La2O2Se (space group P-3m1, no. 164), (10-10) surface, outermost layer half a plane of Se, subsurface LaO, from the bulk band edges by r2SCAN meta-GGA -> E_vac − E_CBM 2.78 eV